crystal	space group	system	functional	remark	result
B6 Hf1 O18 Sr7 (31-42)	R-3	top layer 2 O, then O and BO, from the bulk band edges	DFT (r2SCAN)	-	electron affinity 0.83 eV
yttrium manganese silicide YMn2Si2	I4/mmm	(101) surface plane, terminated by a half layer of Y, with Mn beneath	DFT (r2SCAN)	-	work function 3.30 eV
As1 Ba1 Ca1 Mg1 P1	Cmc2<sub>1</sub>	missing Mg atom, under the most favorable growth conditions for the defect	r2SCAN+rVV10 with HSE06 band edges	further charges may be stable	formation energy with Fermi level in mid gap 1.36 eV
RbB<sub>5</sub>O<sub>6</sub>(OH)<sub>4</sub>·2H<sub>2</sub>O	Aea2	-	r2SCAN+rVV10	-	energy of formation -1.91 eV/atom